Simulation summary

When the reaction Ni(iPr-dad)2* → Ni(iPr-dad)* + iPr-dad* on Ni/Si-terminated NiSi(111) precovered with 2.6 H per nm² (1.54 nm² cell, iPr-dad: 1,4-diisopropyl-1,4-diazabutadiene) is calculated with RPBE//rev-vdW-DF2 (remark: the layer rearranges into a higher form than its reference, and a lower one may exist; any barrier to entering the layer is left out; DFT didn't follow the whole path; the saddle is mainly another motion than the bond's breaking), the apparent activation energy relative to the gas-phase reactant is 2.30 eV.
When Ga on Si's site in ZrSiO4 (I41/amd) is calculated with r2SCAN with HSE06 band edges (remark: a further charge may be stable; this method missed its lab check), the most positive stable charge is 0.00 e and the minimum stable charge q_min is -1 e.